compound  symmetry  theory  result
PaO(IO4)  Pna21  r2SCAN meta-GGA  crystallographic density Dx 7.56 g/cm3; ΔE vs. competing phases -8 meV/atom; cohesive energy of the solid 5.16 eV/atom
CsPb2Cl4F  I4/mcm, tetragonal  r²SCAN+rVV10  crystallographic density Dx 5.26 g/cm3; ΔE vs. competing phases 89 meV/atom; cohesive energy of the solid 3.48 eV/atom
CsAuBr2Cl  I4/mmm  r²SCAN+rVV10  crystallographic density Dx 5.47 g/cm3; ΔE vs. competing phases -3 meV/atom; cohesive energy of the solid 2.90 eV/atom
SrCa(TeO3)2  P21/c, monoclinic  r2SCAN meta-GGA  crystallographic density Dx 4.90 g/cm3; ΔE vs. competing phases 32 meV/atom